formula; space group; system; theory; remark; result
AuBi; Cmcm; -; PET-OMAD-S (machine-learned potential); -; min. optical phonon freq. at Γ (imag. as negative) 46.58 cm-1
tetragonal NiTa; P4/nmm; -; vdW-DF; -; min. optical phonon freq. at Γ (imag. as negative) 132.6 cm-1
Tl2SnPbSe3; Cm; -; PBEsol; -; min. optical phonon freq. at Γ (imag. as negative) 32.75 cm-1
rhombohedral ZnIr2Y; R3m; -; PET-OMat-S (machine-learned potential); -; min. optical phonon freq. at Γ (imag. as negative) 74.73 cm-1
cubic Cr4NbHf; F-43m; -; HSE06; -; min. optical phonon freq. at Γ (imag. as negative) 180.7 cm-1
K3Ta2BiO9; P-3m1; +2.25% biaxial strain in the (0001) plane, other dimensions held; PBEsol; -; min. optical phonon freq. at Γ (imag. as negative) 100.5 cm-1
rhombohedral MgCdSSe; R3m; +0.75% isotropic strain within the (0001) plane; PBEsol; -; min. optical phonon freq. at Γ (imag. as negative) 31.35 cm-1
CaMg6In2; P4/mmm; -; HSE06; -; min. optical phonon freq. at Γ (imag. as negative) 58.20 cm-1
tetragonal TlKH2I4; I422; -; PBEsol; -; "min. optical phonon freq. at Γ (imag. as negative) 23.28 cm-1; ⟨ε∞⟩ 4.833; mean long-wavelength refractive index 2.198; refractive index difference ne − no -0.305"
trigonal Ga4N3Sb; P3m1; -; r²SCAN; -; min. optical phonon freq. at Γ (imag. as negative) 39.58 cm-1
AgSc2AsSe2; I-4m2; +1% uniaxial strain along [100]; PBEsol; -; "min. optical phonon freq. at Γ (imag. as negative) 19.77 cm-1; ⟨ε∞⟩ 8.081; mean long-wavelength refractive index 2.843"
tetragonal Li2ZrHf; P4mm; using the HfZrAg2 cell parameters; PBEsol; -; min. optical phonon freq. at Γ (imag. as negative) 133.3 cm-1
cubic AlCuIrMg; F-43m; -; PBEsol; -; "min. optical phonon freq. at Γ (imag. as negative) 125.6 cm-1; electron-phonon coupling constant λ 0.267; conduction-electron mean free path at 300 K 16.73 nm"
Al6NP5; Pmm2; -; PBEsol; -; "min. optical phonon freq. at Γ (imag. as negative) 93.05 cm-1; lattice thermal conductivity (κxx + κyy + κzz)/3 at 300 K 24.45 W m⁻¹ K⁻¹; average κL at 300 K (isotopically pure) 24.45 W m⁻¹ K⁻¹"
tetragonal ZnHg2Se2Te; I-4m2; -; PBEsol; -; min. optical phonon freq. at Γ (imag. as negative) 18.03 cm-1
rhombohedral Zn3Mg2STe4; R3m; +0.5% isotropic strain within the (11-20) plane; r²SCAN; -; "min. optical phonon freq. at Γ (imag. as negative) 30.54 cm-1; ⟨ε∞⟩ 6.362; mean long-wavelength refractive index 2.522"
rhombohedral Pb2FeKO6; R3; -; r²SCAN; not the ground state; min. optical phonon freq. at Γ (imag. as negative) 79.87 cm-1
rhombohedral Al4In3P4As3; R3m; under an applied pressure of 2 GPa; HSE06; -; min. optical phonon freq. at Γ (imag. as negative) 34.47 cm-1
tau-MnAl; P4/mmm; +1% uniaxial strain along [100], other dimensions held; r²SCAN; -; min. optical phonon freq. at Γ (imag. as negative) 275.5 cm-1
rhombohedral AuAg3Se2; R32; uniaxial [11-20] strain of +2%, laterally clamped; PBEsol; -; min. optical phonon freq. at Γ (imag. as negative) 52.05 cm-1
trigonal Al2GaAs3; P3m1; +1% isotropic strain within the (10-10) plane; r²SCAN; -; "min. optical phonon freq. at Γ (imag. as negative) 65.79 cm-1; lattice thermal conductivity (κxx + κyy + κzz)/3 at 300 K 44.11 W m⁻¹ K⁻¹; phonon thermal conductivity perpendicular to the c-axis at 300 K 48.66 W m⁻¹ K⁻¹; c-axis κ_lat at 300 K 35.01 W m⁻¹ K⁻¹; average κL at 300 K (isotopically pure) 44.73 W m⁻¹ K⁻¹"
Ga3AlP2Sb2; P3m1; -1% uniaxial strain along [11-20]; PBEsol; -; min. optical phonon freq. at Γ (imag. as negative) 38.91 cm-1
triclinic ZnCdSi2SbP3; P1; under an applied pressure of 2 GPa; r²SCAN; -; min. optical phonon freq. at Γ (imag. as negative) 69.45 cm-1
B2 rhodium aluminide; Pm-3m; +2% [110] uniaxial strain; PET-OMat-S (machine-learned potential); -; min. optical phonon freq. at Γ (imag. as negative) 249.1 cm-1